With transition-state theory on ωB97M(2)//PBE0-D3(BJ), we obtain for the gas-phase reaction Y(iBu)3 → YH(iBu)2 + Me2C=CH2 (remark: not checked against measurements; the saddle lies below the separated products) a lg(k∞/s⁻¹) at T = 200 °C of 5.9, a lg(k∞/s⁻¹) at T = 300 °C of 7.2 and a lg(k∞/s⁻¹) at T = 400 °C of 8.1.

Calculations on AlB2-type YB2 in P6/mmm (after r2SCAN structural relaxation) with r²SCAN + Boltzmann transport with a constant mean free path (remark: not checked against measurements) yield a three-axis-averaged transverse orbital Δρ/ρ(0) at Bℓ = 100 T nm (ℓ the mean free path) of 0.31 %, a three-axis-averaged transverse orbital Δρ/ρ(0) at Bℓ = 1000 T nm (ℓ the mean free path) of 19 %, an orbital Δρ/ρ (B ∥ I, three-axis average, Bℓ = 100 T nm) of 0.095 % and an orbital Δρ/ρ (B ∥ I, three-axis average, Bℓ = 1000 T nm) of 6.3 %.